Task: estimate the HSE result for an O atom (bonded to 2 Al at 1.67 to 1.68 Å with an angle of 159°; 2.4 Å into the amorphous Al2O3 from the interface) in a stack of o-HfO2(100)/a-Al2O3 heterostructure (remark: one small model of the interface).
Answer: intrinsic-atomic-orbital (IAO) charge of O (ground state) -0.95 e